When Pt_Si (site 1 of 2) in two-layer pseudowollastonite (calcium metasilicate) (C2/c) (1 in 6) is calculated with HSE, the a-axis length is 12.24 Å, the b-axis length is 6.699 Å, the c-axis lattice parameter is 10.67 Å, the average distance from the dopant site to its 4 nearest neighbors is 1.942 Å and the change in cell volume per atom is 1.754 %.
We ran r²SCAN on a (001) thin film of Cu2Y3Mg4 (about 8 Å thick (on the ordered crystal's own axes), with La for the outermost Y) and found that its vacuum work function is 2.83 eV.